Calculated properties

Compound & Space group & System & experiment & Functional & Remark & Result \\
\hline
SrGeRuO5 & C2/c & - & - & DFT (r2SCAN) & without LO-TO splitting & highest Γ-point phonon frequency 830 cm^-1 \\
cubic Cl6 Cs2 Na1 V1 & Fm-3m, No. 225 & at 300 kelvin & - & r²SCAN+U+rVV10 & - & wavenumber below which vibrational modes carry 50% of the heat current 36 cm^-1; wavenumber below which vibrational modes carry 90% of the heat current 191 cm^-1 \\
Pb2Te3 & C2/c & - & - & HSE06 + spin-orbit coupling & - & undoped Seebeck coefficient along the best-conducting direction at room temperature 195 μV K⁻¹; undoped Seebeck coefficient along the best-conducting direction at 600 K 129 μV K⁻¹; undoped Seebeck coefficient along the best-conducting direction at 900 K 104 μV K⁻¹; undoped Seebeck coefficient along the second-best conducting direction at room temperature -458 μV K⁻¹; undoped Seebeck coefficient along the second-best conducting direction at 600 K -200 μV K⁻¹; undoped Seebeck coefficient along the second-best conducting direction at 900 K -108 μV K⁻¹ \\
monoclinic As2 La1 P1 & Pm, No. 6 & conduction-band electrons & - & r²SCAN + spin-orbit coupling & The undoped crystal's own electrons and holes change the coefficient by 10 μV/K or more up to 10¹⁹ per cm³ at 300 K, up to 10²⁰ at 600 K and up to 10²⁰ at 900 K, and the second set's often at heavier doping and lower temperature too. Those values hang on the overlap, and on giving electrons and holes the same relaxation time. r2SCAN can close a real gap. HSE06 gives these bands no gap & thermopower S with 1e+18 carriers/cm³ at 600 K -32 μV K⁻¹; thermopower S with 1e+19 carriers/cm³ at 600 K -48 μV K⁻¹; thermopower S with 1e+20 carriers/cm³ at 600 K -85 μV K⁻¹ \\
Ruddlesden–Popper Sr$_{2}$FeO$_{3}$F & - & - & - & r²SCAN+U and HSE06 & - & ε$_{s}$ 18 \\
orthorhombic Fe1 Ga1 O4 Zn1 & Imma, No. 74 & - & - & r²SCAN+U and HSE06 & - & high-frequency dielectric constant ε$_{∞}$ 4.19; ε$_{ion}$ 8.31; refractive index 2.05; optical birefringence 0.061; sub-bandgap reflectance 0.118; electronic polarizability α$_{e}$ 9.09 Å³ per formula unit \\
monoclinic BiVO$_{4}$ (bismuth vanadate) & C2, No. 5 & - & BiVO4 (phase not stated): refractive index = 2.45 (single crystal, at 670 nm, mean refractive index) & DFT (r2SCAN) & - & n$_{b}$ 2.006; refractive index for light polarized at θ = 43° from z and φ = 180° from x 2.072; refractive index for light polarized at θ = 47° from z and φ = 0° from x 2.293 \\
CoNb2O6 & Pbcn & - & - & r²SCAN+U & - & root-mean-square displacement of Co along one axis at 0 K 0.041 Å; root-mean-square displacement of Nb along one axis at 0 K 0.032 Å; root-mean-square displacement of O along one axis at 0 K 0.055 Å \\